DFT results

With r2SCAN meta-GGA, we obtain for MAX-phase CGeHf2 a bulk modulus of 165 GPa. With r2SCAN+U, we obtain for FeVSi2O6 in P21/c a calculated lowest direct bandgap of 2.01 eV. Calculations on Si7Sn in P-43m, #215 with r2SCAN meta-GGA yield a volumetric mass density of 3.02 g cm⁻³, a decomposition energy ΔE_d (compound minus competing phases) of 81 meV per atom and a cohesive energy of 4.41 eV per atom. Calculations on Ag2CaCl8Sn2 in Pnn2, #34 with HSE06 hybrid DFT yield a calculated electronic band gap of 3.25 eV. With r2SCAN+D4, we obtain for AgSbSe2 in Pnma, #62 a volumetric mass density of 6.05 g cm⁻³ and a decomposition energy ΔE_d (compound minus competing phases) of 24 meV per atom. In experiments on AgSbSe2 (cubic, Fm-3m), the density is 6.64 g/cm³. Calculations on AgCuO12U2V2 in P21/c, #14 with r2SCAN meta-GGA yield a bulk modulus of 37 GPa. Calculations on SiTa3 in I-4, #82 (elements: metals) with r2SCAN meta-GGA yield a lowest formation energy of an A_B + B_A antisite defect pair of 3.26 eV. With r2SCAN+rVV10, we obtain for a (001)-oriented monoclinic MnS4Sb2 surface an E_surf of 0.20 J/m^2. Calculations on AlSn3Ti5 in P63/mcm, #193 with r2SCAN meta-GGA yield a highest magnetic moment on any atom of 0.61 μB, a magnetic polarization J of 0.00 T, an abs(P(E_F)) of 0.00 % and a FM stabilisation energy against the most favourable competing order of -4 meV per magnetic atom. Calculations on CdGe2Li4Se6Te in Cc, #9 with r2SCAN meta-GGA yield a V/N of 25.3 Å^3/atom. With r2SCAN meta-GGA, we obtain for a (11-20)-oriented Ag3In2Mn surface in P-3m1, #164 a work function of 4.32 eV. Calculations on Fe2GaSbW2 in I-42d, #122 with r2SCAN+rVV10 yield a calculated electronic band gap of 0.24 eV. With r2SCAN meta-GGA, we obtain for N4OSiThY2 in Fmm2, #42 a formation energy from the elements of -2.07 eV per atom. With r2SCAN meta-GGA, we obtain for Zn2OH(OH) in Cmc21 a bulk modulus of 53 GPa. Calculations on Te4Th in I222, #23 with r2SCAN+rVV10 yield a volumetric mass density of 7.16 g cm⁻³ and a cohesive energy of 4.03 eV per atom. With HSE06 hybrid DFT, we obtain for B1 AlN a calculated electronic band gap of 6.16 eV. As measured, AlN (adamantine, P63mc) has a band gap of 6.2 eV (300 K).